Computed values

compound, system, functional, remark, result
amorphous phase of In-Ga-Zn-O with 2:1:1 cation stoichiometry, "In atom (bonded to 6 O; to 5 O without the defect; 3.65 Å from the defect) at an O vacancy holding one H (charge -1; as H on metal; the missing O was bonded to 1 In, 1 Ga and 2 Zn; nearest metals In at 1.8 Å, Zn at 2.0 Å, Zn at 2.3 Å, Ga at 2.7 Å and Ga at 3.5 Å)", r2SCAN, "such values missed their lab check, which had only other elements; a learned potential made the glass; it may ionize in a larger cell; metals trap two of the electrons, and in HSE06 such forms are almost never as stable as charge +1", quadrupole coupling C_Q of ¹¹⁵In 191 MHz; field-gradient asymmetry η 0.51
amorphous In-Ga mixed oxide with a molar In-to-Ga ratio of 3:1, "In atom (bonded to 6 O; 2.74 Å from the defect) at an O vacancy holding two H (charge +2; as one H on metal and a hydroxyl; the missing O was bonded to 1 In and 2 Ga; nearest metals In at 1.8 Å, Ga at 1.8 Å, Ga at 2.7 Å, Ga at 2.9 Å and Ga at 3.5 Å)", HSE06 on r2SCAN geometries, "such values missed their lab check, which had only other elements; a learned potential made the glass", quadrupole coupling C_Q of ¹¹⁵In -167 MHz
amorphous In-Zn mixed oxide with a molar In-to-Zn ratio of 2:1, "In atom (bonded to 6 O; 3.60 Å from the defect) at interstitial H (charge -1; as H on metal; nearest metals Zn at 1.7 Å, In at 2.0 Å, Zn at 2.7 Å, In at 2.8 Å and In at 3.2 Å)", r2SCAN, "such values missed their lab check, which had only other elements; a learned potential made the glass; usually not the lowest form at this charge", quadrupole coupling C_Q of ¹¹⁵In -167 MHz; field-gradient asymmetry η 0.84
amorphous In2O3, "In atom (bonded to 6 O; 3.47 Å from the defect) at interstitial H (charge +1; as a hydroxyl; nearest metals In at 2.7 Å, In at 2.7 Å, In at 2.8 Å, In at 3.1 Å and In at 3.3 Å)", r2SCAN, "such values missed their lab check, which had only other elements; a learned potential made the glass; includes a lasting rearrangement of the glass", quadrupole coupling C_Q of ¹¹⁵In -315 MHz; field-gradient asymmetry η 0.45
amorphous In-Ga-Zn oxide (In:Ga:Zn = 2:2:1), "In atom (bonded to 6 O at 2.12 to 2.48 Å), defect-free, quenched sample 5", LAK on r2SCAN geometries, "such values missed their lab check, which had only other elements; a learned potential made the glass", quadrupole coupling C_Q of ¹¹⁵In -189 MHz
a-InGaZnO4 model prepared by cooling at 270 K/ps, "In atom (bonded to 5 O; 3.97 Å from the defect) at an O vacancy (charge 0; the missing O was bonded to 1 In, 1 Ga and 1 Zn; nearest metals Zn at 1.3 Å, Ga at 2.0 Å, In at 2.4 Å, Ga at 3.2 Å and Ga at 3.5 Å)", LAK on r2SCAN geometries, "such values missed their lab check, which had only other elements; a learned potential made the glass", quadrupole coupling C_Q of ¹¹⁵In 294 MHz
amorphous phase of In-Ga-Zn-O with 4:1:1 cation stoichiometry, "In atom (bonded to 6 O at 2.07 to 2.28 Å), defect-free, quenched sample 1", r2SCAN with semicore states, "such values missed their lab check, which had only other elements; a learned potential made the glass", quadrupole coupling C_Q of ¹¹⁵In 134 MHz
amorphous phase of In-Ga-Zn-O with 3:1:2 cation stoichiometry, "In atom (bonded to 6 O; 3.16 Å from the defect) at interstitial H (charge -1; as a hydroxyl; nearest metals Ga at 2.3 Å, In at 2.7 Å, In at 2.7 Å, Zn at 3.1 Å and In at 3.2 Å)", LAK on r2SCAN geometries, "such values missed their lab check, which had only other elements; a learned potential made the glass; metals trap two of the electrons, and in HSE06 such forms are almost never as stable as charge +1; includes a lasting rearrangement of the glass", quadrupole coupling C_Q of ¹¹⁵In -171 MHz
amorphous In-Ga-Zn oxide (In:Ga:Zn = 5:1:3), "In atom (bonded to 6 O at 2.07 to 2.31 Å), defect-free, quenched sample 1", r2SCAN with semicore states, "such values missed their lab check, which had only other elements; a learned potential made the glass", quadrupole coupling C_Q of ¹¹⁵In 237 MHz
amorphous phase of In-Ga-Zn-O with 10:1:1 cation stoichiometry, "In atom (bonded to 5 O; 3.56 Å from the defect) at an O vacancy holding two H (charge 0; as two H on metals; the missing O was bonded to 2 In, 1 Ga and 1 Zn; nearest metals Ga at 2.2 Å, Zn at 2.2 Å, In at 2.2 Å, In at 2.3 Å and In at 3.6 Å)", HSE06 on r2SCAN geometries, "such values missed their lab check, which had only other elements; a learned potential made the glass", quadrupole coupling C_Q of ¹¹⁵In -129 MHz
amorphous In-Zn oxide (In:Zn = 1:2), "In atom (bonded to 5 O at 2.06 to 2.33 Å), defect-free, quenched sample 1", r2SCAN with semicore states, "such values missed their lab check, which had only other elements; a learned potential made the glass", quadrupole coupling C_Q of ¹¹⁵In -241 MHz
amorphous In-Ga mixed oxide with a molar In-to-Ga ratio of 1:1, "In atom (bonded to 5 O at 2.04 to 2.23 Å), defect-free, quenched sample 1", r2SCAN with semicore states, "such values missed their lab check, which had only other elements; a learned potential made the glass", quadrupole coupling C_Q of ¹¹⁵In 195 MHz
amorphous In-Zn mixed oxide with a molar In-to-Zn ratio of 5:1, "In atom (bonded to 6 O; 2.57 Å from the defect) at an O vacancy holding two H (charge +2; as one H on metal and a hydroxyl; the missing O was bonded to 4 In and 1 Zn; nearest metals Zn at 2.0 Å, In at 2.3 Å, In at 2.6 Å, In at 2.7 Å and In at 2.8 Å)", LAK on r2SCAN geometries, "such values missed their lab check, which had only other elements; a learned potential made the glass; the sign means little, as η is near 1", quadrupole coupling C_Q of ¹¹⁵In 160 MHz
amorphous phase of In-Ga-Zn-O with 1:2:1 cation stoichiometry, "In atom (bonded to 6 O; 3.38 Å from the defect) at an O vacancy holding two H (charge +2; as one H on metal and a hydroxyl; the missing O was bonded to 2 In, 1 Ga and 1 Zn; nearest metals Zn at 2.0 Å, Ga at 2.1 Å, In at 2.5 Å, In at 2.9 Å and Ga at 3.2 Å)", LAK on r2SCAN geometries, "such values missed their lab check, which had only other elements; a learned potential made the glass; the sign means little, as η is near 1", quadrupole coupling C_Q of ¹¹⁵In -153 MHz
amorphous phase of In-Ga-Zn-O with 2:1:2 cation stoichiometry, "In atom (bonded to 5 O; 3.88 Å from the defect) at an O vacancy (charge 0; the missing O was bonded to 1 In, 1 Ga and 2 Zn; nearest metals Zn at 1.6 Å, Ga at 1.8 Å, Zn at 1.8 Å, In at 2.9 Å and Zn at 3.4 Å)", HSE06 on r2SCAN geometries, "such values missed their lab check, which had only other elements; a learned potential made the glass", quadrupole coupling C_Q of ¹¹⁵In 221 MHz
amorphous phase of In-Ga-Zn-O with 1:1:2 cation stoichiometry, "In atom (bonded to 5 O; to 6 O without the defect; 3.89 Å from the defect) at interstitial H (charge -1; as a hydroxyl; nearest metals Ga at 2.5 Å, In at 2.7 Å, Ga at 2.8 Å, In at 3.0 Å and Zn at 3.1 Å)", HSE06 on r2SCAN geometries, "such values missed their lab check, which had only other elements; a learned potential made the glass; the structure isn't a minimum in HSE06; metals trap two of the electrons, and in HSE06 such forms are almost never as stable as charge +1; includes a lasting rearrangement of the glass", quadrupole coupling C_Q of ¹¹⁵In -183 MHz
amorphous phase of In-Ga-Zn-O with 4:2:3 cation stoichiometry, "In atom (bonded to 5 O at 2.07 to 2.37 Å), defect-free, quenched sample 4", LAK on r2SCAN geometries, "such values missed their lab check, which had only other elements; a learned potential made the glass", quadrupole coupling C_Q of ¹¹⁵In -126 MHz
amorphous phase of In-Ga-Zn-O with 2:1:3 cation stoichiometry, "In atom (bonded to 5 O at 2.05 to 2.22 Å), defect-free, quenched sample 2", LAK on r2SCAN geometries, "such values missed their lab check, which had only other elements; a learned potential made the glass", quadrupole coupling C_Q of ¹¹⁵In -309 MHz
amorphous In-Ga mixed oxide with a molar In-to-Ga ratio of 2:1, "In atom (bonded to 6 O; 3.62 Å from the defect) at interstitial H (charge -1; as H on metal; nearest metals In at 1.9 Å, Ga at 2.4 Å, In at 2.6 Å, Ga at 2.9 Å and In at 3.0 Å)", HSE06 on r2SCAN geometries, "such values missed their lab check, which had only other elements; a learned potential made the glass; usually not the lowest form at this charge", quadrupole coupling C_Q of ¹¹⁵In 241 MHz
amorphous phase of In-Ga-Zn-O with 3:1:1 cation stoichiometry, "In atom (bonded to 5 O at 2.07 to 2.15 Å), defect-free, quenched sample 4", r2SCAN, "such values missed their lab check, which had only other elements; a learned potential made the glass", quadrupole coupling C_Q of ¹¹⁵In 193 MHz; field-gradient asymmetry η 0.59
amorphous In-Zn mixed oxide with a molar In-to-Zn ratio of 1:1, "In atom (bonded to 5 O at 2.05 to 2.36 Å), defect-free, quenched sample 4", HSE06 on r2SCAN geometries, "such values missed their lab check, which had only other elements; a learned potential made the glass", quadrupole coupling C_Q of ¹¹⁵In 287 MHz
amorphous In-Zn mixed oxide with a molar In-to-Zn ratio of 1:3, "In atom (with a share of the trapped electrons; neighbours O at 2.10, 2.17, 2.19 and 2.23 Å; nearest metal In at 2.88 Å; 3.65 Å from the defect) at interstitial H (charge -1; as a hydroxyl; nearest metals Zn at 2.3 Å, Zn at 2.3 Å, Zn at 2.4 Å, Zn at 2.5 Å and Zn at 2.7 Å)", HSE06 on r2SCAN geometries, "such values missed their lab check, which had only other elements; a learned potential made the glass; it may ionize in a larger cell; metals trap two of the electrons, and in HSE06 such forms are almost never as stable as charge +1; includes a lasting rearrangement of the glass", quadrupole coupling C_Q of ¹¹⁵In 174 MHz; field-gradient asymmetry η 0.68
amorphous phase of In-Ga-Zn-O with 3:2:1 cation stoichiometry, "In atom (bonded to 4 O; to 5 O without the defect; 2.64 Å from the defect) at an O vacancy (charge +2; the missing O was bonded to 2 In and 1 Zn; nearest metals In at 2.3 Å, In at 2.6 Å, Zn at 2.8 Å, Ga at 2.9 Å and Ga at 3.4 Å)", HSE06 on r2SCAN geometries, "such values missed their lab check, which had only other elements; a learned potential made the glass", quadrupole coupling C_Q of ¹¹⁵In 210 MHz
amorphous In-Ga mixed oxide with a molar In-to-Ga ratio of 1:2, "In atom (bonded to 6 O; 3.95 Å from the defect) at interstitial H (charge -1; as H on metal; nearest metals In at 1.8 Å, Ga at 2.1 Å, Ga at 3.1 Å, Ga at 3.4 Å and Ga at 3.7 Å)", HSE06 on r2SCAN geometries, "such values missed their lab check, which had only other elements; a learned potential made the glass; usually not the lowest form at this charge", quadrupole coupling C_Q of ¹¹⁵In 97 MHz